Nb-doped 2H-WSe2 (P63/mmc, 12.5% of W sites substituted, 2.0×10²¹ cm⁻³), bulk layered crystal, periodic array of neutral dopants, at the undoped r2SCAN+rVV10 lattice, no spin-orbit coupling; r2SCAN on r2SCAN+rVV10 geometries (remark: the same calculation in HSE06 missed its lab check); optical effective mass along c of the undoped host in the rigid-band approximation at the same hole concentration 1.45 m0; m*_opt ⊥ c (rigid-band model of the undoped host at the same hole density) 0.760 m0
Ti(0001) with a terrace F density of 0.8 per nm², etch step *TiF + *F → TiF2(g) (the Ti is an adatom, and takes F from the terrace), 1.19 nm² cell; rev-vdW-DF2//r2SCAN+rVV10 (remark: not checked against measurements; its electronic state is in doubt; r2SCAN+rVV10's magnetism here may be an artefact; the open-shell product is less sure); energy of reaction with the products at infinite separation 4.48 eV; desorption energy of the product molecule 3.94 eV; negative of the adsorption energy of the gaseous product in its most stable adsorbed form found 4.31 eV
MoO2Br on tetragonal MoSi2(112) with Si termination; RPBE//rev-vdW-DF2 (remark: the same calculation in rev-vdW-DF2 missed its lab check; the surface itself rearranges); binding energy to the surface (negative if bound) -3.61 eV; formation energy relative to Mo(s), HBr(g), H2O(g) and H2(g) -2.38 eV
sinoite (Si2N2O), antisite N on the O sublattice, in its lowest form at each charge; DD-r2SCAN (remark: the supercell may bias an open shell's anisotropy; not checked against measurements); minimum principal component of the elastic dipole tensor for q = 0 (positive = expansive) 1.3 eV; middle principal value of the elastic dipole tensor Pij at q = 0 (positive = expands the crystal) 2.8 eV; highest principal component of the elastic dipole tensor, P_max (charge state 0, positive for expansion of the host) 4.6 eV
ZrO2 (polar orthorhombic, No. 29) doped with La and Nb on 6.25% and 6.25% of the cation sites respectively, stress-free, one quasi-random Zr28La2Nb2O64 cell, uniform polarization reversal with the polar and spacer layers swapping roles; r2SCAN (remark: not checked against measurements); energy barrier for polarization reversal 23.9 meV per formula unit; energy offset of the reversed-polarization state from the starting state, without dopant migration -2.8 meV per formula unit; c-axis spontaneous polarization, half the polarization change on switching 49.2 μC/cm2
MoS2 monolayer, one impact of a neutral 25 eV He atom, incident along the normal, on a line that passes 1.44 Å from S at the top and 1.89 Å from S at the top, slab at 0 K, depths below the host's highest atom, negative above it; r2SCAN molecular dynamics (remark: one trajectory, not a mean); E_kin,slab(t = 69.6 fs) 0.40 eV
Si–Si bond rupture in aqueous medium with HF as the etching species (silicon represented by the cluster SiF3–SiH3), 3 further explicit waters, etchant at 1 mol/L, associative path; PBE0-D3(BJ)/SMD//B3LYP-D4 (remark: this method missed its lab check); complexation free energy at 25 °C (reactant complex minus separated reactants) 28.3 kJ/mol; free energy of activation from the separated reactants to the first transition state at 25 °C (Si–F bond formation with 2 hydrogen transfers) 31.9 kJ/mol; free energy ΔG of the reaction intermediate referenced to infinitely separated reactants (adduct, 25 °C) 12.0 kJ/mol; Gibbs energy of the second transition state relative to the separated reactants (Si-O forms, Si-Si breaks and H transfer, 25 °C) 106.4 kJ/mol; relative Gibbs energy of the post-reaction complex (25 °C, separated reactants as zero) -83.5 kJ/mol
hexagonal Pd2Si (space group P-62m), interstitial F (F_i) diffusion, at the highest saddle for diffusion in three dimensions, F next to 1 Si; r2SCAN (remark: rough, from a coarse k-mesh); Ω_rel 20.0 Å³
amorphous InGaZnO4, In atom (bonded to 6 O at 2.12 to 2.30 Å), defect-free, quenched sample 2; HSE06 on r2SCAN geometries (remark: such values missed their lab check, which had only other elements; a learned potential made the glass); C_Q(¹¹⁵In) 120 MHz
slab model of the tetragonal Hf0.5Zr0.5O2 (100) surface (P42/nmc, free-standing, 8 cation layers), indexed on a 3.6 × 3.6 × 5.2 Å cell, Hf and Zr in alternate planes, with 3 × (O replaced by 2 F) on each face per 37 Å² cell; r2SCAN on r2SCAN+rVV10 geometries (remark: not checked against measurements; it may have no barrier to the lower form; only metastable); E_surf (mean of both faces, relative to the crystal and free HF and H2O at 0 K) -0.94 J/m2; energy above the monoclinic bulk (space group P21/c), with HF and H2O referenced to the free molecules at 0 K -158.9 meV per cation; size of the vacuum-level shift from one face to the other 0.65 eV
clean Mo(110) surface, reaction Ru(tmm)(CO)3 → C7H5O3Ru* + H* (by C-H scission; Ru(tmm)(CO)3 = tricarbonyl(trimethylenemethane)ruthenium) at a full inhibitor layer of acetic acid (bound by AcOH → C2H3O* + O* + ½ H2; 3.9 per nm²), 1.54 nm² cell, gas at 10 Pa; transition-state theory on r2SCAN+rVV10 (remark: not checked against measurements; an unconfirmed saddle; the inhibitors move aside, over an unknown barrier; with estimated vibrations); Arrhenius parameter Ea for the rate constant from the adsorbed state at 250 °C 0.26 eV; log10 of the first-order pre-exponential factor for reaction of the adsorbed species in s⁻¹ at 250 °C 10.6; log10 of the rate constant from the adsorbed state in s⁻¹ at 250 °C 8.1; base-10 logarithm of the reverse rate coefficient in s⁻¹ at 250 °C 10.5; base-10 logarithm of the reactive sticking coefficient, 250 °C -5.5
cyclo-CH2CH2CH2CHCH adsorption structure on Ir(211); detailed balance with unit sticking on r2SCAN+rVV10//rev-vdW-DF2 (remark: the same calculation in rev-vdW-DF2 missed its lab check on binding energies); log₁₀ of the desorption rate coefficient in s⁻¹ at 200 °C -9.4; log₁₀ of the desorption rate coefficient in s⁻¹ at 300 °C -4.7; log₁₀ of the desorption rate coefficient in s⁻¹ at 400 °C -1.4
neutral Ge–O bond hydrolysis in Ge(OGeH3)(OH)2–OGeH3 (GeO2 cluster model) in water, 3 further explicit waters, in pure water, associative path; ωB97M-V/SMD//B3LYP-D4 (remark: this method missed its lab check); activation free energy at 25 °C (largest rise from the reactants or any earlier minimum) 66.2 kJ/mol; log10 of the per-bond transition state theory rate in s⁻¹ at 25 °C in pure H2O 1.2
Al on Hf's site in a stack of monoclinic HfO2(001) between Ti3AlC(001) electrodes, 2.8 Å from the electrode's outer plane at interface 1, at a site bonded to 6 O, 7.5×10¹³ per cm²; r2SCAN (remark: one site in one model; only its sign was checked against measurements); change in electron barrier height, ΔΦB,n (positive = higher EWF) 0.18 eV
Pca21-phase Hf0.5Zr0.5O2 doped with 6.25% Al and 3.12% Si (cation-site basis) and containing 1.56% compensating O vacancies (O-site basis), stress-free, one quasi-random Zr15Hf14Al2SiO63 cell; r2SCAN+rVV10 (remark: not checked against measurements; the polar phase is strongly distorted); average high-frequency dielectric constant ε∞ 4.75
amorphous oxide with a metal composition of In:Ga:Zn = 3:1:2, O atom (bonded to 2 In and 1 Ga; 2.75 Å from the defect) at interstitial H (charge +1; as a hydroxyl; nearest metals Zn at 2.4 Å, In at 2.5 Å, Ga at 2.6 Å, Ga at 2.9 Å and In at 2.9 Å); LAK on r2SCAN geometries (remark: such values missed their lab check; a learned potential made the glass; includes a lasting rearrangement of the glass); oxygen-17 quadrupolar coupling C_Q 4.90 MHz
pristine (101) facet of anatase TiO2, reaction Ti(HCOO)2* + HCOOH(g) → Ti(HCOO)3* + H* (on O) at a top Ti atom (originally bonded to 5 O), 1.55 nm² cell; RPBE//r2SCAN+rVV10 (remark: not checked against measurements; a state may be metastable); ΔE_uptake of the ligand 0.31 eV
near-interface H_i at the Al0.25Ga0.75N(0001)/Al2O3 interface, 5.0 Å into the Al0.25Ga0.75N from interface 2, the N face, (000-1), of Al0.25Ga0.75N against Al2O3, bonded to 1 Ga + 1 N at charge +1, bonded to 1 Al + 2 Ga at charge -1; TASK (remark: one site in one model; the same calculation in HSE06 missed its lab check); Fermi level position above the Al0.25Ga0.75N VBM where the stable charge state changes between +1 and -1 2.43 eV
gaseous CoHF, name: fluorohydridocobalt; ωB97X-D3(BJ); harmonic vibrational wavenumber (mode 1 of 4, in increasing order) 374 1/cm; harmonic vibrational wavenumber (mode 2 of 4, in increasing order) 378 1/cm; harmonic vibrational wavenumber (mode 3 of 4, in increasing order) 646 1/cm; harmonic vibrational wavenumber (mode 4 of 4, in increasing order) 1865 1/cm
the reaction CH3CCHC* → CH3C* + CHC* on Ni/Si-terminated NiSi(111); r2SCAN+rVV10//rev-vdW-DF2 (remark: the same calculation in rev-vdW-DF2 missed its lab check); energy barrier for the surface reaction from the adsorbed initial state 2.09 eV
non-crystalline Si3N4 with 4.3 surface NH2 and 4.3 surface NH per square nanometer, reaction NH2* + benzaldehyde → N=C7H6* + H2O, 1.16 nm² cell, gas at 10 Pa; transition-state theory on ωB97M-V//r2SCAN+rVV10 (remark: r2SCAN+rVV10 missed its lab check on sticking probabilities; its edge-sharing tetrahedra may be unusually reactive; one patch of a glass that a learned potential made; the saddle may be that of another motion; the slab has a lower form; with estimated vibrations); log10 of the rate constant from the adsorbed state in s⁻¹ at 250 °C -6.5
layered hexagonal phase of AlN containing calcium at 4.17% and titanium at 4.17% of the cation sites, constrained to stay flat, stress-free, one quasi-random Al44Ca2Ti2N48 cell; r2SCAN+rVV10; volume per cation site 20.01 Å³; ratio of lattice constants c/a 1.256
gaseous tfac, name: the neutral radical of the trifluoroacetylacetonato ligand; ωB97M-V without VV10//ωB97X-D3(BJ) (remark: not checked against measurements); mean static electronic polarizability volume α′ 10.5 Å³
single H atom inserted into amorphous Mo2C, in one cell, at the most stable site, with nearby atoms Mo 1.81, Mo 1.88, Mo 2.00 Å away; r2SCAN (remark: a learned potential made the glass); ω_min of the three H vibrational modes in the frozen-host approximation 627 1/cm; rigid-host ν_vib(H) for the middle of the three modes 1174 1/cm; highest of the three normal-mode frequencies of hydrogen in a rigid host 1565 1/cm